| crystal | case | functional | remark | result |
|---|---|---|---|---|
| amorphous phase of In-Ga-Zn-O with 1:2:1 cation stoichiometry | Ga atom (bonded to 5 O; to 4 O without the defect; 2.34 Å from the defect) at interstitial H (charge -1; as a hydroxyl; nearest metals Ga at 2.3 Å, Ga at 2.3 Å, Zn at 2.8 Å, Zn at 3.0 Å and In at 3.0 Å) | HSE06 on r²SCAN geometries | such values missed their lab check; a learned potential made the glass; metals trap two of the electrons, and in HSE06 such forms are almost never as stable as charge +1; includes a lasting rearrangement of the glass | nuclear quadrupole coupling constant C_Q of ⁷¹Ga 17.6 MHz |
| amorphous InGaO_x (In/Ga = 1/2) | Ga atom (with a share of the trapped electrons; neighbours O at 1.88, 1.92 and 1.93 Å; nearest metal Ga at 2.53 Å; 2.83 Å from the defect) at interstitial H (charge -1; as a hydroxyl; nearest metals Ga at 2.5 Å, Ga at 2.6 Å, In at 2.6 Å, Ga at 2.8 Å and In at 2.8 Å) | r²SCAN | such values missed their lab check; a learned potential made the glass; metals trap two of the electrons, and in HSE06 such forms are almost never as stable as charge +1; includes a lasting rearrangement of the glass | nuclear quadrupole coupling constant C_Q of ⁷¹Ga -14.8 MHz; EFG asymmetry parameter η 0.73 |
| amorphous In-Ga oxide (In:Ga = 1:5) | Ga atom (with a share of the trapped electrons; neighbours O at 1.87 and 1.92 Å; H at 1.69 Å; nearest metal Ga at 2.47 Å; 1.69 Å from the defect) at an O vacancy with one H 2.8 Å away (charge -1; as H on metal; the missing O was bonded to 3 Ga; the metals nearest to the vacant site are Ga at 1.5 Å, Ga at 1.7 Å, Ga at 2.2 Å, Ga at 3.2 Å and Ga at 3.3 Å) | HSE06 on r²SCAN geometries | such values missed their lab check; a learned potential made the glass; metals trap two of the electrons, and in HSE06 such forms are almost never as stable as charge +1 | nuclear quadrupole coupling constant C_Q of ⁷¹Ga -21.6 MHz; EFG asymmetry parameter η 0.77 |
| amorphous phase of In-Ga-Zn-O with 1:3:2 cation stoichiometry | Ga atom (bonded to 4 O; 3.93 Å from the defect) at an O vacancy holding one H (charge -1; as H on metal; the missing O was bonded to 2 Ga and 2 Zn; nearest metals Ga at 1.8 Å, Zn at 2.2 Å, Ga at 2.4 Å, Zn at 3.3 Å and Ga at 3.6 Å) | LAK on r²SCAN geometries | such values missed their lab check; a learned potential made the glass; metals trap two of the electrons, and in HSE06 such forms are almost never as stable as charge +1 | nuclear quadrupole coupling constant C_Q of ⁷¹Ga 5.3 MHz |